Computed values

## amorphous InGaZnO4, Zn atom (neighbours O at 1.97, 2.06, 2.07, 2.15 and 2.30 Å; H at 2.00 Å; nearest metal Zn at 2.73 Å; 2.0 Å from the defect) at interstitial H (charge 0; as H on metal; nearest metals Zn at 1.7 Å, Zn at 2.0 Å, Ga at 2.7 Å, Zn at 2.9 Å and In at 3.2 Å)
r²SCAN results
remark: a learned potential made the glass; the isotropic part lacks core polarization; this form is never the stable one in HSE06
A_iso(⁶⁷Zn): -19.7 MHz
smallest-magnitude principal component of the zinc-67 hyperfine interaction: -12.2 MHz
⁶⁷Zn HFC tensor principal value of intermediate magnitude: -23.2 MHz
⁶⁷Zn hyperfine coupling A_zz (largest-magnitude principal value): -23.8 MHz